Calculated properties

| Formula | Space group | Theory | Result |
|---|---|---|---|
| intermetallic HoAu3Al7 | R-3c, rhombohedral | r2SCAN+rVV10 | lowest plasma frequency of any direction 2.14 eV; highest plasma frequency of any direction 4.11 eV; plasma frequency along a 4.11 eV; plasma frequency along b 4.11 eV; plasma frequency along c 2.14 eV; root-mean-square Fermi velocity 7.02 10⁵ m/s |
| ZnAl5O8 | F-43m | r²SCAN | lowest plasma frequency of any direction 3.04 eV; highest plasma frequency of any direction 3.04 eV; plasma frequency along a 3.04 eV; plasma frequency along b 3.04 eV; plasma frequency along c 3.04 eV; root-mean-square Fermi velocity 6.18 10⁵ m/s |
| intermetallic Nb3Mo3AlSn | R3, rhombohedral | r²SCAN | lowest plasma frequency of any direction 1.76 eV; highest plasma frequency of any direction 2.00 eV; plasma frequency along a 1.76 eV; plasma frequency along b 1.76 eV; plasma frequency along c 2.00 eV; root-mean-square Fermi velocity 2.13 10⁵ m/s |
| κ-phase Hf9W4Co | - | r²SCAN | lowest plasma frequency of any direction 1.47 eV; highest plasma frequency of any direction 2.42 eV; plasma frequency along a 1.47 eV; plasma frequency along b 1.47 eV; plasma frequency along c 2.42 eV; root-mean-square Fermi velocity 1.72 10⁵ m/s |
| intermetallic Mn3FeCo4 | P4/mmm, tetragonal | r²SCAN | lowest plasma frequency of any direction 4.01 eV; highest plasma frequency of any direction 4.05 eV; plasma frequency along a 4.01 eV; plasma frequency along b 4.01 eV; plasma frequency along c 4.05 eV; root-mean-square Fermi velocity 3.40 10⁵ m/s |
| YRhGa3Ge | I4/mmm | r²SCAN | lowest plasma frequency of any direction 3.63 eV; highest plasma frequency of any direction 4.65 eV; plasma frequency along a 4.65 eV; plasma frequency along b 4.65 eV; plasma frequency along c 3.63 eV; root-mean-square Fermi velocity 5.96 10⁵ m/s |
| intermetallic Y2MgPd2 | P4/mbm, tetragonal | r²SCAN | lowest plasma frequency of any direction 3.27 eV; highest plasma frequency of any direction 4.11 eV; plasma frequency along a 4.11 eV; plasma frequency along b 4.11 eV; plasma frequency along c 3.27 eV; root-mean-square Fermi velocity 4.26 10⁵ m/s |
| BaRuB | P4/nmm | r²SCAN | lowest plasma frequency of any direction 0.74 eV; highest plasma frequency of any direction 3.03 eV; resistivity times mean free path 27.5 10⁻¹⁶ Ω m²; resistivity times mean free path, along the best axis 19.1 10⁻¹⁶ Ω m²; resistivity times mean free path, along the worst axis 229.0 10⁻¹⁶ Ω m²; root-mean-square Fermi velocity 3.36 10⁵ m/s |
| Sc3TiN4 (scandium titanium nitride) | Cmmm, orthorhombic | r²SCAN | lowest plasma frequency of any direction 4.68 eV; highest plasma frequency of any direction 4.90 eV; plasma frequency along a 4.71 eV; plasma frequency along b 4.68 eV; plasma frequency along c 4.90 eV; root-mean-square Fermi velocity 7.37 10⁵ m/s |
| NiCoO3 | R-3 | r²SCAN | lowest plasma frequency of any direction 1.49 eV; highest plasma frequency of any direction 1.72 eV; plasma frequency along a 1.72 eV; plasma frequency along b 1.72 eV; plasma frequency along c 1.49 eV; root-mean-square Fermi velocity 1.60 10⁵ m/s |
| ZnTi4N3 (zinc titanium nitride) | P63/mmc, hexagonal | r²SCAN | lowest plasma frequency of any direction 2.73 eV; highest plasma frequency of any direction 3.33 eV; plasma frequency along a 3.33 eV; plasma frequency along b 3.33 eV; plasma frequency along c 2.73 eV; root-mean-square Fermi velocity 2.81 10⁵ m/s |
| Ta3GaC (tantalum gallium carbide) | Cmcm, orthorhombic | r²SCAN | lowest plasma frequency of any direction 2.70 eV; highest plasma frequency of any direction 3.89 eV; plasma frequency along a 3.47 eV; plasma frequency along b 2.70 eV; plasma frequency along c 3.89 eV; root-mean-square Fermi velocity 4.14 10⁵ m/s |